Simulation summary

Calculations on the reaction MoF6 → MoF5* + F* (opening one of the surface's Si-N bonds) on OH/NH-covered β-Si3N4(0001), with 6.0 OH nm⁻² and 6.0 NH nm⁻² (cell footprint 1.50 nm²) with rev-vdW-DF2//r2SCAN+rVV10 (remark: r2SCAN+rVV10 missed its lab check on barriers; a lower path may exist; includes a surface proton's move; other bonds change too; the slab has a lower form) yield an activation barrier (from the adsorbed state) of 2.71 eV.
Calculations on the aqueous cleavage of the Si-C bond of SiF3-CH3 (a cluster model of a low-k organosilicate) by acid hydrolysis with H3O⁺ (4 further explicit waters, etchant at 1 mol/L, associative path) with LC-ωPBE-D3(BJ)/SMD//B3LYP-D4 (remark: this method missed its lab check; probably too high, as the hydronium must stay beside the bond) yield a Gibbs energy barrier at 25 °C (largest rise from the reactants or any minimum reached first) of 168.0 kJ/mol and a log10 of the Eyring rate per bond in s⁻¹ (25 °C, 1 mol/L of etchant) of -16.6.